First-principles data

Compound & Symmetry & System & Method & Remark & Work function φ [eV] \\
\hline
HfZrCSi & - & (110) film, about 12 Å thick (on the ordered crystal's own axes), with Ti for the outermost Si & r2SCAN & doubtful & 3.3 \\
Ta2WN3 & P-6m2 & (11-20) surface, 8.7 Å film & EV93 & - & 4.1 \\